formula; symmetry; system; functional; remark; result; observed
CoTiF6; Fm-3m; -4.5% biaxial strain in the (001) plane, other dimensions held; PBEsol; not the ground state; "near-Fermi-level density of states (DOS, window half-width ≈ 0.2 eV) 0.700 states/eV per atom; spin polarization around the Fermi energy -100 %; largest atomic spin magnetic moment 2.511 μB; total energy per atom referenced to zero strain 55.95 meV per atom; direction-averaged in-plane stress σ_ip (positive for tension) -16.26 GPa"; -
Al3NP2; P3m1, trigonal; constrained to the Ga3NP2 lattice; B3PW91; -; calculated band gap 1.29 eV; -
GaAlP2; P-4m2; -1.5% uniaxial strain along [100]; PBEsol; -; cell volume per atom 20.1 Å³/atom; -
HfO2; P42/nmc; -; WC; -; "elastic stiffness c33 327.4 GPa; elastic stiffness c44 19.70 GPa; ν_H 0.353"; HfO2 (phase not stated): Poisson's ratio 0.2
GeSc2Te4; -; isolated sheet; PBE; -; lowest zone-centre optic mode frequency (negative when imaginary) 36.95 1/cm; -
potassium lanthanum niobium oxide KLaNb2O6; P4/mmm, tetragonal; +0.5% (100) biaxial strain; PBE; -; "c 8.082 Å; mass density 5.691 g/cm³; average nearest-neighbour interatomic distance 2.187 Å; shortest bond length from O to its first coordination sphere 2.011 Å; maximum distance from O to its first-shell neighbors 2.053 Å; strain along the (100) plane normal -0.304 %"; -
scandium yttrium nitride Sc3Y2N5; R-3m, rhombohedral; -; PET-OMat-S (machine-learned potential); -; "Hill-averaged shear modulus G_H 129.9 GPa; VRH Young's modulus 311.8 GPa; elastic stiffness c11 346.7 GPa; elastic stiffness c12 92.16 GPa; elastic stiffness c13 79.77 GPa; elastic stiffness c33 362.9 GPa"; -
SbAlNP; P3m1; on the lattice of GaAlNP; PET-OMAD-S (machine-learned potential); -; lowest zone-centre optic mode frequency (negative when imaginary) 50.01 1/cm; -